Pt6Fe2MnMg3 (space group Cmmm, #65) by r2SCAN meta-GGA (remark: not the ground state) → mean distance from Mn to its 12 nearest neighbours 2.746 Å
Ni10CoMn (space group C2/m, #12) by r2SCAN meta-GGA → mean distance from Mn to its 12 nearest neighbours 2.489 Å, mean distance from Co to its 12 nearest neighbours 2.471 Å